{"compound": "trigonal PbGe8Si3", "space_group": "P3m1", "method": "HSE", "G_VRH [GPa]": 49.66, "Hill-averaged Young's modulus [GPa]": 120.6, "C11 [GPa]": 140.9, "C12 [GPa]": 39.60, "C13 [GPa]": 26.45, "C33 [GPa]": 166.7}
{"compound": "monoclinic Mg2Cd4S3Se3", "space_group": "Cm", "system": "constrained to the Mg2Pb4S3Se3 lattice", "method": "HISS", "calculated Eg (direct) [eV]": 1.843}
{"compound": "monoclinic LaO2", "space_group": "C2/m", "method": "optB86b-vdW", "calculated Eg (direct) [eV]": 3.636}
{"compound": "monoclinic Cd6S2Te3Se", "space_group": "Cm", "method": "GGA-PBEsol", "formation energy [eV atom⁻¹]": -0.46}
{"compound": "monoclinic CaLa2Co2", "space_group": "P2/m", "method": "HSE", "remark": "doubtful: this method may have relaxed the cell to another structure than the given one", "volume per atom [A^3/atom]": 27.2}
{"compound": "trigonal ScYN2", "space_group": "P-3m1", "method": "GW (G₀W₀@HSE06)", "calculated band gap [eV]": 0.89}
{"compound": "monoclinic Sn3Pb3Si4Ge2", "space_group": "Cm", "method": "r²SCAN", "electronic density of states near the Fermi level (within about 0.4 eV) [states/eV per atom]": 0.058, "highest Γ-point phonon frequency of the simulation cell [cm^-1]": 372.3, "ΔE_mix vs. Imm2 Sn3Si2Ge and Imm2 Pb3Si2Ge [meV/atom]": 10.49}
{"compound": "rhombohedral Ca2Pd3Si", "space_group": "R-3m", "system": "biaxially strained by +2% in the (11-20) plane", "method": "r²SCAN", "lowest optical-branch frequency at the BZ center (negative for an imaginary mode) [cm^-1]": 79.61}